Relaxed structures from a DFT study of the reaction SiH4* → SiH3* + H* on Si-terminated Mo3Si(110) precovered with 3.7 N(CH3)2 per nm²

They can include metastable forms and reference structures, such as a clean host or a free molecule. Learned potentials proposed many of the starting structures, and made any amorphous part.

A slab (C10H30Mo48N5Si24), relaxed in rev-vdW-DF2 with the first 32 atoms held:
117
Lattice="11.9807 0 0 -3.9936 11.2955 0 0 0 22.5" pbc="T T F"
Si 5.99 0 6
Si 9.984 1.412 6
Si 1.997 2.824 6
Si 5.99 4.236 6
Si -1.997 5.648 6
Si 1.997 7.06 6
Si 5.99 8.472 6
Si -1.997 9.884 6
Mo 0.499 0.706 6.865
Mo 3.494 0.706 6.865
Mo -0.499 3.53 6.865
Mo 8.486 3.53 6.865
Mo 4.493 6.354 6.865
Mo 7.488 6.354 6.865
Mo 0.499 9.178 6.865
Mo 3.494 9.178 6.865
Mo 7.987 0.706 7.729
Mo 5.99 2.118 7.729
Mo 3.994 3.53 7.729
Mo 1.997 4.942 7.729
Mo 0 6.354 7.729
Mo -1.997 7.766 7.729
Mo 7.987 9.178 7.729
Mo 5.99 10.589 7.729
Mo 1.498 2.118 8.594
Mo 10.483 2.118 8.594
Mo 6.489 4.942 8.594
Mo 9.485 4.942 8.594
Mo 2.496 7.766 8.594
Mo 5.491 7.766 8.594
Mo -1.498 10.589 8.594
Mo 1.498 10.589 8.594
Si 11.977 0.002 9.438
Si 3.988 1.389 9.439
Si 7.987 2.834 9.443
Si -0.008 4.227 9.435
Si 4.003 5.66 9.439
Si 7.99 7.049 9.447
Si 0.011 8.473 9.439
Si 3.987 9.891 9.444
Mo 6.549 0.826 10.304
Mo 5.451 3.438 10.31
Mo 2.565 3.61 10.3
Mo 1.444 6.284 10.339
Mo -1.442 6.423 10.296
Mo -2.513 9.104 10.331
Mo 6.538 9.233 10.317
Mo 9.411 0.673 10.35
Mo 1.992 0.683 11.146
Mo -0.007 2.105 11.122
Mo 5.976 6.361 11.136
Mo 2.001 9.178 11.12
Mo 9.963 3.495 11.18
Mo 7.969 4.915 11.161
Mo 4 7.761 11.159
Mo -0.012 10.575 11.162
Mo 0.421 4.816 12.011
Mo 8.462 7.713 12.041
Mo 4.469 10.515 12.028
Mo 7.545 10.614 12.005
Mo 4.438 2.049 12.077
Mo 3.495 5.001 12.117
Mo -0.418 7.862 12.106
Mo 7.559 2.296 12.342
Si 6.055 0.082 12.615
Si 2.026 2.872 12.657
Si 5.873 4.222 12.671
Si -1.955 5.732 12.657
Si 1.987 7.042 12.753
Si 10.023 1.321 12.865
Si 6.061 8.506 12.852
Si -2.012 9.837 12.876
N 0.861 7.526 14.145
H 1.5 9.541 14.276
N 7.723 2.304 14.36
H -0.912 3.479 14.402
H 8.412 4.305 14.417
H 2.91 0.749 14.475
N 10.634 1.426 14.513
H 0.408 5.491 14.572
N 5.797 8.121 14.56
N -2.037 10.179 14.614
H 7.392 6.749 14.653
H 4.089 9.334 14.725
H 7.66 0.272 14.898
C 1.103 8.751 14.925
H -2.898 8.307 15.021
H 6.287 10.69 14.979
C -0.732 2.616 15.059
C 7.933 3.558 15.064
H 5.805 6.058 15.073
C 0.477 6.462 15.087
H 3.803 7.608 15.077
C 2.56 0.042 15.24
H 0.368 2.497 15.172
C 6.438 6.97 15.158
C 4.537 8.439 15.189
C 7.368 1.257 15.294
H 6.961 3.977 15.409
H 0.157 9.099 15.359
C 10.65 0.317 15.45
H 6.268 1.23 15.457
H -0.509 6.681 15.531
C -2.534 9.195 15.559
H 1.819 8.559 15.744
H 11.677 0.128 15.808
H 1.84 0.57 15.895
H 1.229 6.373 15.893
H -0.564 11.058 15.871
H 8.566 3.401 15.956
H 10.835 2.848 16.06
H 6.639 7.149 16.231
H -3.368 9.592 16.167
H 10.026 0.536 16.34
H 7.855 1.416 16.272
H 4.673 8.632 16.27
H -1.74 8.869 16.262
